DFT results

| Formula | Symmetry | System | Functional | Remark | Result |
|---|---|---|---|---|---|
| Ge3Si6C | R3m | +2% biaxial strain in the (0001) plane | r2SCAN meta-GGA | - | V/N 19.5 Å³/atom |
| InAlPAs | P3m1 | - | r²SCAN0 | - | calculated min. direct gap 2.681 eV |
| CrMn2Co | Fm-3m | - | PET-OMat-S (machine-learned potential) | - | bulk modulus B 166 GPa |
| CCl3F3Si | C2/m | at 3 GPa | r²SCAN+D3(BJ) | without LO-TO splitting | ω_max(Γ) 1217 cm^-1 |
| Cu2AlBO4 | I-4 | - | vdW-DF2 | - | E_form -1.99 eV atom⁻¹ |
| MgZrNi2 | P42/mmc | - | HSE06 hybrid DFT | - | average DOS within approximately ±0.4 eV of the Fermi level 0.484 states/eV per atom |
| ZnSiN2 | R-3m | - | r2SCAN meta-GGA | - | average DOS within approximately ±0.2 eV of the Fermi level 0.167 states/eV per atom; average band velocity magnitude at EF 2.363 10⁵ m/s |
| SrZrO3 | Pnma | -1.2% uniaxial strain along [100] | SCAN+rVV10 | - | calculated band gap Eg 4.25 eV |
| Cs2TiWN4 | I-4 | - | MACE-MPA-0 (machine-learned potential) | - | C44 26.50 GPa; νH 0.347; polycrystalline longitudinal sound velocity 4.052 km/s; vt (polycrystal) 1.960 km/s; ΘD (elastic) 240.3 K |
| Ta2Au | C2/m | on the lattice of V2Au | GGA-PBEsol | - | bulk modulus B 432 GPa |
| Ta7Cr | I4/mmm | on the lattice of V7Cr | GGA-PBEsol | - | C33 732.8 GPa; C44 126.0 GPa; νH 0.394; polycrystalline longitudinal sound velocity 5.785 km/s; vt (polycrystal) 2.424 km/s; ΘD (elastic) 350.0 K |
| NbCo2Pb | Fm-3m | - | DFT-LDA | - | V/N 14.2 Å³/atom |
| Ru4Pt3 | Imm2 | - | PET-OMat-S (machine-learned potential) | - | V/N 14.5 Å³/atom |
| Cu3AgNb4O12 | P1 | at 5 GPa | rMS-RPBEl | - | CBM effective mass 0.97 m_e |
| LaRuCrSi2 | I-4m2 | - | r2SCAN meta-GGA | - | calculated band gap Eg 0.00 eV |
| Na3Ag3Bi2 | R-3m | - | GGA-PBEsol | - | E_form -0.18 eV atom⁻¹ |